First-principles data

Within HSE06 fit to orders, CuFeRh₂O₅ in #187 (transition: Néel) is found to have a HSE06 Weiss constant from a fit to ordered spin states of -1745 K. LiAsF₆ in #148 was studied in diffusion Monte Carlo on cohesion (with LDA's fixed nodes, against r²SCAN+rVV10), where its DMC correction to the cohesive energy equals -0.01 eV per atom. The (101̄1) surface plane of Ti₂InN in #194 was studied in r2SCAN, where its surface energy γ equals 1.66 J/m². Al2VO4 in Cmcm was studied in r²SCAN+U, where its net spin moment equals 0.00 μB per atom.